K3Nd(PO4)2 [P2_1/m, monoclinic], O-site vacancy (V_O), Wyck. 2e, frac. coords [0.94, 0.25, 0.9]; r²SCAN with HSE06 band edges (remark: further charges may be stable; The perfect crystal gains by a distortion that a defect or a carrier set off in another calculation, so it is probably unstable at 0 K, and these numbers are for the undistorted form); unpaired electrons (charge +2): 0.00; unpaired electrons (charge +1): 1; unpaired electrons (charge 0): 0.00
rutile tin dioxide, complex formed by F on the O site and H at an interstitial site (F_O–H_i); HSE06; binding energy (positive if they attract) (Fermi level at the valence band's top): -0.33 eV; binding energy (positive if they attract) (Fermi level at mid-gap): -0.33 eV; binding energy (positive if they attract) (Fermi level at the conduction band's bottom): -0.33 eV; binding energy (positive if they attract) (between neutral defects): -0.33 eV
aluminum nitride [F-43m, cubic], Al interstitial (Al_i); HSE06 (remark: further charges may be stable); transition level above valence band (+3/+2): 3.55 eV; transition level below conduction band (+3/+2): 1.00 eV; transition level above valence band (+2/+1): 4.08 eV; transition level below conduction band (+2/+1): 0.47 eV; transition level above valence band (+1/0): 4.48 eV; transition level below conduction band (+1/0): 0.08 eV
Ga2TeSe2 [I41md], F on Te's site; r²SCAN+rVV10 with HSE06 band edges; zero phonon line (hole capture at charge -1): 1.31 eV; relaxation energy (hole capture at charge -1): 0.67 eV; mean phonon energy (hole capture at charge -1): 13 meV; lower bound on the Huang Rhys factor (hole capture at charge -1): 49.8; classical barrier to nonradiative capture (hole capture at charge -1): 0.15 eV; emission peak if radiative (hole capture at charge -1): 0.64 eV
ferroelectric orthorhombic hafnium oxide, complex formed by Sc on the Hf site and Sc on the Hf site (Sc_Hf–Sc_Hf); r2SCAN; metastable transition level above valence band (0/-1): 0.54 eV; metastable transition level above valence band (-1/-2): 0.38 eV
technetium trichloride [C2/m, monoclinic]; r²SCAN+rVV10; exfoliation energy: 15.5 meV/Å²; exfoliation energy: 56 meV/atom; layer ionisation energy: 5.56 eV; layer electron affinity: 5.32 eV
niobium tetrachloride [C2/m, monoclinic], (20-1) face, outermost layer 3 Cl, subsurface Cl, from the bulk band edges; r²SCAN+rVV10; electron affinity: 5.5 eV
PrPdPb [P-62m, hexagonal], (10-10) face, outermost layer Pr, subsurface Pd; r2SCAN; outer atoms move out from slab middle (Pr): -0.23 Å